Task: estimate the rev-vdW-DF2 result for Ti2CSb (space group P63/mmc).
Answer: E_f -0.75 eV atom⁻¹

Q: What does MS0 give for trigonal NbW2MoTe8 (space group P3m1) (remark: doubtful: it includes the strain energy of another functional's geometry)?
A: The E_f is -0.21 eV atom⁻¹.

Q: What does SevenNet-0 (machine-learned potential) give for tetragonal Zr3Rh2Cu (space group P4/mmm)?
A: The E_f is -0.51 eV atom⁻¹.

Task: estimate the GAM result for orthorhombic Tl2GeClBr3 (space group Immm).
Answer: E_f -0.93 eV atom⁻¹